First-principles data

clean Si(001)-2×1, band of the Si-Si stretch of SiH3 bonded to Si (one mode per cell) at the reacting site after the step Si2H6(g) → Si2H5* + H* (at the two atoms of one dimer (bare Si and bare C)), 2.4 nm² cell by rev-vdW-DF2 (remark: not checked against measurements; the product may have lower forms) => surface-normal component of the infrared intensity per cell 2.6 km/mol
NiAl (110) surface, bare before adsorption, with 1.1 × 10¹⁴ Br atoms/cm² adsorbed, reaction Br(g) → Br(surface), 0.92 nm² surface cell by RPBE//r2SCAN+rVV10 (remark: r2SCAN+rVV10 missed its lab check) => ΔEr averaged over coverage from 0 to this value -2.34 eV
monoclinic indium gallium zinc oxide (InGaZnO₄) (P2/m), F in an interstitial position, cation-ordered structure, total magnetic moment 2 μB for q = +1 and 1 μB for q = 0, metastable configuration at q = 0 by DD-r2SCAN (remark: the same atoms are lower as another defect; such values missed their lab check) => vertical PL energy, conduction band electron captured by the defect at q = +1 1.57 eV, vertical photoionization energy for hole emission from charge state +1 2.51 eV
fcc Cu(100) roughened by a two-layer-high mound of about one monolayer of its own atoms, periodic surface cell of 102 Å² by LAK + Boltzmann transport (remark: the same calculation in r2SCAN missed its lab check) => diffuse scattering fraction 1 - p (0 for specular scattering) 0.758, thickness-normalized surface resistivity contribution, Δρ·t per surface, thick film 8.64 μΩ cm nm
LuS⁻ → S⁻ + Lu (gas phase) by ωB97M-V//ωB97X-D3(BJ) (remark: not checked against measurements; includes a large, rough spin-orbit shift; an atom's spin-orbit lowering may be too small) => D(0 K) 4.86 eV
lone Cu adatom on the Zr-alloyed Mo(110) surface, with Zr in 25% of top-layer sites by r2SCAN+rVV10 (remark: the added element's arrangement is assumed) => minimum adatom–Mo distance at the TS of the lowest-barrier hop 2.38 Å, adatom z coordinate at the saddle point of the easiest hop, with the clean surface's topmost atom at z = 0 1.89 Å, Bader charge in the transition state (TS) of the easiest hop -0.32 e, abs(μ_spin) on the adatom (Hirshfeld, easiest-hop saddle) 0.00 μB
a-InGaZnO (In:Ga:Zn = 1:4:1), O atom (neighbours Ga at 1.83 Å (which has 4 O), Ga at 1.89 Å (4 O), Ga at 1.92 Å (4 O); 2.22 Å from the defect) at an O vacancy (charge +2; the missing O was bonded to 3 Ga; nearest metals Ga at 2.0 Å, Ga at 2.1 Å, Ga at 2.2 Å, Ga at 2.9 Å and Ga at 3.5 Å) by HSE06 ΔSCF on r2SCAN geometries (remark: not checked against measurements; a learned potential made the glass; includes a lasting rearrangement of the glass; without the cell's charged background, about 0.2 eV higher per unit of positive charge) => EB(O 1s) − ⟨EB(O 1s, defect-free film)⟩ 0.92 eV
CH₃O on Al/Sc-terminated Al₃Sc(111) by rev-vdW-DF2 (remark: this method missed its lab check) => E_f [CH₄(g)/H₂O(g)/H₂(g) reference] -0.58 eV
gaseous OBr2, name: oxygen dibromide by binary-encounter-Bethe (BEB) theory on Hartree-Fock orbitals with an ωB97M-V threshold (remark: not checked against measurements) => rate coefficient for ionization by electron impact (Maxwell–Boltzmann distribution, k_BT_e = 2 eV) 2.2e-16 m³/s, rate coefficient for ionization by electron impact (Maxwell–Boltzmann distribution, k_BT_e = 3 eV) 1.9e-15 m³/s, rate coefficient for ionization by electron impact (Maxwell–Boltzmann distribution, k_BT_e = 5 eV) 1.3e-14 m³/s, rate coefficient for ionization by electron impact (Maxwell–Boltzmann distribution, k_BT_e = 10 eV) 6.4e-14 m³/s
amorphous SiO2 with 1.4 free OH per nm², reaction Si* + Hacac(g) → Si(acac)* + H* (on O) at a top Si atom (originally bonded to 4 O), 1.45 nm² cell by ωB97M-V//r2SCAN+rVV10 (remark: not checked against measurements; one patch of a glass that a learned potential made; the site is in a strained three-membered ring; the surface is metastable, as it has a lower form) => ΔE of ligand uptake -1.59 eV
gas-phase dissociative ionization e⁻ + ScMe2(OH) → ScMe2 + OH⁺ + 2 e⁻ by ωB97M-V//ωB97X-D3(BJ) (remark: not checked against measurements) => reaction threshold energy from thermochemistry at 0 K 18.50 eV
amorphous Ga₂O₃, O atom (bonded to 3 Ga at 1.80 to 1.88 Å), quenched sample no. 1, free of defects by LAK on r2SCAN geometries (remark: such values missed their lab check; a learned potential made the glass) => NQCC C_Q for ¹⁷O 4.94 MHz